Simulation summary

Formula	System	Theory	Remark	Quadrupole coupling C_Q of ¹¹⁵In [MHz]
amorphous InGaZnO4	In atom (bonded to 6 O; 2.79 Å from the defect) at interstitial H (charge +1; as a hydroxyl; nearest metals Ga at 2.3 Å, Zn at 2.4 Å, Zn at 2.6 Å, In at 2.8 Å and In at 2.8 Å)	HSE06 on r2SCAN geometries	such values missed their lab check, which had only other elements; a learned potential made the glass; includes a lasting rearrangement of the glass; the sign means little, as η is near 1	149